First-principles data

K2Mn4FeAlO12(10-2) surface (C2/m, monoclinic) | r²SCAN+U | surface energy 0.92 J/m^2